First-principles data

Crystal & Space group & Theory & Lattice constant a [Å] & b [Å] & Length of lattice vector c [Å] \\
\hline
MgPd4As2 & P1 & r2SCAN & 5.180 & 7.147 & 7.290 \\